monoclinic Ge8SSe5Te2 (space group Pm, #6) was studied in optB88-vdW, where its reciprocal of the direction-averaged inverse hole effective mass equals 0.504 mₑ. Within LDA, a sheet of 2H-MoTe2 (space group P63/mmc) (4 layers) (remark: doubtful) is found to have a reciprocal of the direction-averaged inverse hole effective mass of 1.675 mₑ. monoclinic rubidium tin trichloride (space group P21/m, #11) was studied in GGA-PBEsol (remark: doubtful), where its reciprocal of the direction-averaged inverse hole effective mass equals 0.947 mₑ. Within r²SCAN, MgCd2S3 (space group Cm) is found to have a reciprocal of the direction-averaged inverse hole effective mass of 0.523 mₑ. Within r2SCAN+rVV10, a 2D sheet of rhombohedral InGaS2 (space group R3m, #160) (3-layer slab) is found to have a reciprocal of the direction-averaged inverse hole effective mass of 3.112 mₑ. monoclinic Na4Mg4Sb3P (space group Cm, #8) was studied in BLYP, where its reciprocal of the direction-averaged inverse hole effective mass equals 0.279 mₑ. cubic Ba4TiSn3O12 (space group Im-3m, #229) was studied in GGA-PBE (remark: doubtful), where its reciprocal of the direction-averaged inverse hole effective mass equals 1.061 mₑ. monoclinic Cs6KRbBr4I4 (space group C2/m, #12) was studied in GGA-PBEsol, where its reciprocal of the direction-averaged inverse hole effective mass equals 1.879 mₑ and its mixing enthalpy with respect to R-3m Cs3RbBr2I2 and R-3m Cs3KBr2I2 equals 0.346 meV atom⁻¹. Within PBE+D3, triclinic CdHgZnTe3 (space group P1, #1) is found to have a reciprocal of the direction-averaged inverse hole effective mass of 0.088 mₑ. Within r2SCAN+D3(BJ), monoclinic ZnSnAsP (space group Cc, #9) is found to have a reciprocal of the direction-averaged inverse hole effective mass of 0.156 mₑ. SnBiSbTe4 (space group R3m) was studied in optB88-vdW, where its reciprocal of the direction-averaged inverse hole effective mass equals 0.106 mₑ, its Hill shear modulus equals 19.59 GPa, its VRH-averaged elastic modulus E equals 48.61 GPa, its elastic modulus C11 equals 66.52 GPa and its elastic modulus C12 equals 16.97 GPa. Within r²SCAN, a 2D sheet of antimony sulfide (remark: doubtful) is found to have a reciprocal of the direction-averaged inverse hole effective mass of 1.771 mₑ. Within GGA-PBE, rhombohedral potassium tetraselenoantimonate (space group R3c, #161) is found to have a reciprocal of the direction-averaged inverse hole effective mass of 1.272 mₑ. monoclinic GeCSi2O8 (space group C2, #5) was studied in GGA-PBE, where its reciprocal of the direction-averaged inverse hole effective mass equals 2.790 mₑ and its mixing enthalpy with respect to C2221 GeSiO4 and C2221 CSiO4 equals 27.96 meV atom⁻¹. orthorhombic K3BiS4 (space group Cmc21, #36) was studied in PBE+D3 (remark: doubtful), where its reciprocal of the direction-averaged inverse hole effective mass equals 1.672 mₑ. orthorhombic SrAlInS4 (space group Ama2, #40) was studied in GGA-PBE, where its reciprocal of the direction-averaged inverse hole effective mass equals 1.017 mₑ and its mixing enthalpy with respect to Cccm SrIn2S4 and Cccm SrAl2S4 equals 7.173 meV atom⁻¹. Within PW91, Ga2Al3P3As2 (space group Imm2) is found to have a reciprocal of the direction-averaged inverse hole effective mass of 0.241 mₑ. beta-hafnium nitride iodide was studied in LDA, where its reciprocal of the direction-averaged inverse hole effective mass equals 0.523 mₑ. orthorhombic Si2GeO6 (space group C222, #21) was studied in r2SCAN+D3(BJ) (remark: doubtful), where its reciprocal of the direction-averaged inverse hole effective mass equals 2.952 mₑ. tetragonal Pb4Hf3ZrO12 (space group I4mm, #107) was studied in GGA-PBEsol, where its reciprocal of the direction-averaged inverse hole effective mass equals 0.551 mₑ. Within LDA, orthorhombic Rb2Sn2Cl5Br (space group Cmmm, #65) is found to have a reciprocal of the direction-averaged inverse hole effective mass of 0.050 mₑ and a highest Γ-point phonon frequency of the simulation cell of 243.4 cm⁻¹. monoclinic Sc2AlGa3N6 (space group C2/m, #12) was studied in GGA-PBE, where its reciprocal of the direction-averaged inverse hole effective mass equals 0.623 mₑ. Within GGA-PBEsol, In2Ga4P3As3 (space group Cm) is found to have a reciprocal of the direction-averaged inverse hole effective mass of 0.117 mₑ and a mixing enthalpy with respect to Cm In2PAs and Cm Ga2PAs of 16.07 meV atom⁻¹. cubic CsRbZrCl6 (space group F-43m, #216) was studied in LDA (remark: doubtful), where its reciprocal of the direction-averaged inverse hole effective mass equals 1.759 mₑ. Within PBE+D3(BJ), monoclinic Al3InGa2Se4S2 (space group Cm, #8) is found to have a reciprocal of the direction-averaged inverse hole effective mass of 0.373 mₑ and a mixing enthalpy with respect to Cm In2GaSe2S and Cm Al2GaSe2S of -3.682 meV atom⁻¹. rhombohedral scandium aluminate (space group R-3c, #167) was studied in AM05, where its reciprocal of the direction-averaged inverse hole effective mass equals 0.893 mₑ. Ga2SeS (space group P63mc) was studied in r2SCAN+D3(BJ), where its reciprocal of the direction-averaged inverse hole effective mass equals 0.404 mₑ. A 2D sheet of Hf2SnS6 was studied in GGA-PBEsol, where its reciprocal of the direction-averaged inverse hole effective mass equals 0.396 mₑ. Within LDA, a 2D sheet of tetragonal MgSn3O4 (space group I4mm, #107) (1 ML) is found to have a reciprocal of the direction-averaged inverse hole effective mass of 2.986 mₑ. Within optB88-vdW, Mg2GeSnN4 (space group Pc) is found to have a reciprocal of the direction-averaged inverse hole effective mass of 0.489 mₑ. Within LDA, Cs2LiGaH6 (space group P-3m1) is found to have a reciprocal of the direction-averaged inverse hole effective mass of 0.730 mₑ. Within GLLB-SC, a sheet of alpha-HgI2 (space group P42/nmc) (3 layers) is found to have a reciprocal of the direction-averaged inverse hole effective mass of 0.595 mₑ.